Calculated properties

Vacancy-assisted Y migration in tetragonal C1 N1 Ti2 [I4₁/amd] (atomically ordered alloy, impurity substituting for titanium and paired with a vacant titanium site) was studied in RPBE on r²SCAN geometries (remark: not checked against measurements), where its solute-vacancy binding energy (positive if they attract) equals 0.11 eV. Within PBEsol on r²SCAN geometries, vacancy-assisted Mg migration in cubic Al1 Mo3 [Pm3̄n] (at a Mo lattice site with a paired Mo vacancy, rich limits bounded by the pure elements or by spontaneously forming vacancies, no competing compounds included) (remark: the same calculation in r2SCAN missed its lab check; an upper bound; diffusion in real samples may be far faster) is found to have an activation energy of diffusion with equilibrium vacancies (Mo-rich) of 6.09 eV and an activation energy of diffusion with equilibrium vacancies (Al-rich) of 5.77 eV. Within PBEsol on rescaled r²SCAN geometries, the bound C–vacancy pair, with the vacancy on the Ti site, in hexagonal Al1 N1 Ti2 [P6₃/mmc] (3 Al and 3 Ti around C, counting the energy to form the vacancy, diamond as the C source, removed Ti placed in a pure Ti reservoir) (remark: not checked against measurements; a site further from the vacancy may bind it more) is found to have a solution energy (without zero-point energy) of 4.94 eV. An O atom (in C10H10O3Y; bonded to O and C; one of 2 alike) of the adsorbed product of the step O-Y(C5H5)2* + O3 → O-Y(C5H5)(C5H5O3)* (earlier: YCp3 binds at O-H and loses Cp as CpH) on α-cristobalite SiO2(101) with 4.9 single silanols per nm² (coverage 0.61 per nm²) was studied in r²SCAN on r²SCAN+rVV10 geometries (remark: the product may have lower forms), where its Bader charge of O (ground state) equals -0.51 e and its range of the initial-state O 1s shifts over the like atoms (highest less lowest) equals 0.13 eV. Within PBEsol ΔSCF on r²SCAN+rVV10 geometries, a C atom (bonded to 3 H and C; one of 3 alike) of intact adsorbed GaEt3 on bare Ge(100), with buckled dimers (p(2×2)) (coverage 0.78 per nm²) (remark: its lab check passed, but had no case like this; at best metastable, as a reacted form is lower) is found to have a core-level C 1s binding energy (from the vacuum level of the adsorbate-free surface, calibrated to one measured line) of 288.88 eV. the second intermediate in the aqueous cleavage of the Si-N bond of Si(OH)3-NH2 (a cluster model of silicon nitride) by HF2⁻ (no further explicit waters, etchant at 1 mol/L, associative path; at this point: adduct) was studied in ωB97M-V/SMD//B3LYP-D4, where its Si-N Wiberg bond order (bond to the leaving group) equals 0.40, its intrinsic atomic orbital charge on the central Si equals 1.90 e, its intrinsic atomic orbital charge on the leaving N equals -0.77 e and its Si-F Wiberg bond order (new bond) equals 0.50. Within optB88-vdW on rev-vdW-DF2 geometries, an ordered monolayer of the thiol C4H10S (R-SH → RS* + H*, R = butyl, H* on a surface anion) on clean (100) facet of MgO (surface density 3.79 molecules per nm², 1 in each cell) (remark: not checked against measurements; protons moved, so the layer isn't quite the equation's product) is found to have a reaction energy per molecule (from the uncoated surface and the gas, negative if favourable) of -0.92 eV. Ni solute in hexagonal hafnium diboride [P6/mmm] (chemical-potential range limited by precipitation of the pure elements or by vacancies forming spontaneously, without other compounds as competing phases) was studied in DFT-r2SCAN (remark: not checked against measurements; may not be converged with the cell's size; this route is in doubt), where its equilibrium activation energy of diffusion as an interstitial, from its most stable site (Hf-rich) equals 7.90 eV and its equilibrium activation energy of diffusion as an interstitial, from its most stable site (B-rich) equals 6.91 eV. Within r²SCAN+rVV10, the reaction Si-O + CH3OH → Si-OCH3 + H-O of one molecule with one Si-O bond in Si₃₀C₁₀O₅₅H₃₀ supercell representing OSG (SiCOH) with 1 terminal methyl per 3 Si (at one typical 1.6 Å bond of the attacked SiO4 unit, leaving O shared by 2 Si with a bond angle of 147°, product-state values) (remark: the glass is a bond-switching model) is found to have a distance from the attacked Si to the leaving O of 3.68 Å, a distance from the attacked Si to the molecule's O of 1.62 Å, a distance from the molecule's O to the transferred H of 2.35 Å and a distance from the leaving O to the transferred H of 0.97 Å. Within LAK on r²SCAN geometries, a Zn atom (bonded to 4 O; 3.06 Å from the defect) at interstitial H (charge -1; as a hydroxyl; nearest metals Zn at 2.7 Å, In at 2.7 Å, Zn at 2.8 Å, Zn at 3.1 Å and Zn at 3.1 Å) in In-Zn-O in the amorphous phase (In:Zn at. ratio 1:2) (remark: such values missed their lab check; a learned potential made the glass; it may ionize in a larger cell; metals trap two of the electrons, and in HSE06 such forms are almost never as stable as charge +1; includes a lasting rearrangement of the glass) is found to have a quadrupole coupling C_Q of ⁶⁷Zn of 21.1 MHz. Within r²SCAN+rVV10, one H2O molecule in non-crystalline GeSe (at one cell's bottleneck, in a ring of 8 Ge and 6 Se atoms, centred 2.29 Å from the nearest atom of the undisturbed glass, closest contact O to Ge 2.09 Å, at the transition state) (remark: a learned potential made the glass; a lower path may be missing) is found to have a harmonic wavenumber of the guest with the glass held still (highest mode) of 3320 cm-1, a harmonic wavenumber of the guest with the glass held still (2nd highest mode) of 2950 cm-1, a harmonic wavenumber of the guest with the glass held still (3rd highest mode) of 1520 cm-1, a harmonic wavenumber of the guest with the glass held still (4th highest mode) of 790 cm-1, a harmonic wavenumber of the guest with the glass held still (5th highest mode) of 680 cm-1 and a harmonic wavenumber of the guest with the glass held still (6th highest mode) of 450 cm-1. Within ωB97X-D3(BJ), gaseous PtH(CH3)2(SH) (remark: a species has a lower, rearranged form) is found to have a dipole moment of 3.01 D.